amorphous HfO₂ with 6.7 OH/nm², reaction C6H5FN* + H* → FC6H4NH2 at a full inhibitor layer of FC6H4NH2 (bound by FC6H4NH2 + OH* → C6H5NF* + H2O; 3.3 per nm²), 1.19 nm² supercell by ωB97M-V//r2SCAN+rVV10 (remark: r2SCAN+rVV10 missed its lab check on layers' densities and losses; one patch of a glass that a learned potential made) → activation barrier 1.29 eV, reaction energy (to the adsorbed products) 0.72 eV, reaction energy (to the separated products) 1.78 eV, desorption energy of the gaseous product 1.07 eV
bare Ru(0001) slab, bis(ethylcyclopentadienyl)ruthenium adsorbed on a full inhibitor layer of hexanethiol (bound by HexSH → C6H13S* + ½ H2; 5.7 per nm²), less one molecule per cell,, A = 1.57 nm², P = 10 Pa by transition-state theory on r2SCAN+rVV10 (remark: not checked against measurements; with estimated vibrations) → log10 of the equilibrium fractional coverage by the intact molecule, ignoring reactions (250 °C) -9.0
amorphous SiO₂ with 4.1 OH/nm², reaction O-[C3H9Si]* + Cu(hfac)2 → O-Cu(hfac)* + [C3H9Si]hfac (Cu(hfac)2 = bis(hexafluoroacetylacetonato)copper) at a full inhibitor layer of (dimethylamino)trimethylsilane (bound by SiMe3(NMe2) + H* → SiC3H9* + C2H7N; 2.8 per nm²), less one molecule per cell,, A = 1.45 nm², P = 10 Pa by transition-state theory on ωB97M-V//r2SCAN+rVV10 (remark: not checked against measurements; from a constrained structure, not a true saddle; one patch of a glass that a learned potential made; the slab has a lower form; with estimated vibrations) → log10 of the rate constant of the reaction from the adsorbed state in s⁻¹ (250 °C) -6.2
bare W(110) slab, reaction MoO2(acac)2 → MoO(acac)2* + O* (MoO2(acac)2 = bis(acetylacetonato)dioxomolybdenum) at a full inhibitor layer of acetic acid (bound by AcOH → C2H3O2* + ½ H2; 7.4 per nm²), A = 1.48 nm², P = 10 Pa by transition-state theory on optB88-vdW//r2SCAN+rVV10 (remark: not checked against measurements; from a constrained structure, not a true saddle; the final products' energy is unknown; the inhibitors move aside, over an unknown barrier; with estimated vibrations) → log10 of the net rate per site in s⁻¹, ignoring competing reactions (150 °C) -49.8, log10 of the net rate per site in s⁻¹, ignoring competing reactions (250 °C) -41.4, log10 of the net rate per site in s⁻¹, ignoring competing reactions (350 °C) -35.6
TiN(111), with a full layer of O in the places of the next N, and H on one O in three, carrying the product of O-H* + Ru(dmbd)(CO)3 → O-Ru(CO)3(dmbd·H)*, reaction Ru(CO)3(dmbd·H)* + H2 → Ru(CO)2(dmbd·H)(H2)* + CO, 0.93 nm² supercell by r2SCAN+rVV10 (remark: not checked against measurements; a structure isn't fully relaxed) → reaction energy (from the separated reactants to the adsorbed products) 0.37 eV, desorption energy of the gaseous product 0.34 eV
bare Cu(111) slab, reaction Ta(NtBu)(NMe2)3 → C10H26N4Ta* + H* (by C-H scission; Ta(NtBu)(NMe2)3 = (tert-butylimido)tris(dimethylamido)tantalum) at a full inhibitor layer of butanethiol (bound by BuSH → C4H9S* + ½ H2; 6.1 per nm²), less one molecule per cell,, 1.48 nm² supercell by rev-vdW-DF2//r2SCAN+rVV10 (remark: not checked against measurements; a surface atom is drawn up, over an unknown barrier; an unconfirmed saddle; its electronic state is in doubt) → transition-state energy (relative to the separated reactants) 2.29 eV, activation barrier (from the adsorbed state) 2.88 eV, shift of the transition-state energy by the inhibitor (inhibited less uninhibited surface, each at its best site) 2.73 eV